DFT results

Formula  Case  Functional  Remark  Result
amorphous Ga2O3  O atom (bonded to 3 Ga; 2.96 Å from the defect) at an O vacancy holding two H (charge +2; as one H on metal and a hydroxyl; the missing O was bonded to 3 Ga; nearest metals Ga at 1.8 Å, Ga at 1.9 Å, Ga at 2.3 Å, Ga at 3.0 Å and Ga at 3.7 Å)  r2SCAN  such values missed their lab check; a learned potential made the glass  ¹⁷O quadrupole coupling constant (C_Q) 6.33 MHz; electric-field-gradient (EFG) asymmetry η 0.31
(-111)-oriented monoclinic HfO$_2$ after surface hydroxylation (2.3 × 10¹⁴ terminal and 2.3 × 10¹⁴ bridging OH groups/cm²)  surface O atom (bonded to 2 Hf, and to Ga of the adsorbate; 0.7 Å below the adsorbate-free surface's top heavy atom) beside the adsorbed product of the step O-GaEt2* + H2O → O-GaEt(OH)* + C2H6 (earlier: GaEt3 binds at O-H and loses Et as C2H6), adsorption density 0.76 nm⁻²  PBEsol ΔSCF on r2SCAN+rVV10 geometries  its lab check passed, but had no case like this; the product may have lower forms  O 1s core-level binding energy (CLBE, from the surface's pre-adsorption vacuum level, aligned to one measured peak) 535.29 eV; O 1s CLS relative to the substrate component -0.06 eV
β-phase Si$_3$N$_4$(0001) with F at 6.0 per nm² and NH at 6.0 per nm²  recoil ejection of H from the surface, kick 50° from the outward normal at a random open azimuth to the H atom, which has 1 H-N bond to the surface and lies 0.45 Å below the highest atom, 1.50 nm² cell at 0 K  HSE06 on r2SCAN geometries  not checked against measurements  energy required to fully detach neutral H without re-optimisation of any atomic positions 5.13 eV
gallium zinc oxide (amorphous, 5 Ga per 1 Zn)  O atom (bonded to 3 Ga; to 3 Ga and 1 Zn without the defect; 2.77 Å from the defect) at an O vacancy with one H 3.9 Å away (charge +1; as H on metal; the missing O was bonded to 3 Ga; the metals nearest to the vacant site are Ga at 1.8 Å, Ga at 2.1 Å, Ga at 2.4 Å, Ga at 2.9 Å and Ga at 3.2 Å)  HSE06 on r2SCAN geometries  such values missed their lab check; a learned potential made the glass  ¹⁷O quadrupole coupling constant (C_Q) 4.27 MHz